antipolar o-Hf0.25Zr0.75O2 (Pbca) with uncompensated V_O on 4.69% of O sites, fully relaxed, single Zr24Hf8O61 SQS
functional: GGA-PBEsol
remark: not checked against measurements
shortest pseudocubic lattice parameter: 5.016 Å
second-longest pseudocubic lattice parameter: 5.033 Å
longest cell edge in the pseudocubic setting: 5.240 Å

P21/c HfO2, lattice-matched to the polar phase's (011) plane under -3% biaxial strain, in its own preferred orientation by energy
functional: LDA
remark: not checked against measurements
shortest pseudocubic lattice parameter: 5.027 Å
second-longest pseudocubic lattice parameter: 5.096 Å
longest cell edge in the pseudocubic setting: 5.321 Å

P21/c HfO2 with 9.38% of the cations replaced by Si, fully relaxed, single Hf29Si3O64 SQS
functional: r²SCAN+rVV10
remark: not checked against measurements; the monoclinic phase is strongly distorted
shortest pseudocubic lattice parameter: 5.051 Å
second-longest pseudocubic lattice parameter: 5.057 Å
longest cell edge in the pseudocubic setting: 5.330 Å

P21/c ZrO2 with 6.25% of the cations replaced by Si, coherent with the (001) plane of the polar phase at -1% biaxial strain, in its own most stable orientation, one SQS supercell (Zr30Si2O64)
functional: GGA-PBEsol
remark: not checked against measurements; the monoclinic phase is strongly distorted
shortest pseudocubic lattice parameter: 4.988 Å
second-longest pseudocubic lattice parameter: 5.237 Å
longest cell edge in the pseudocubic setting: 5.394 Å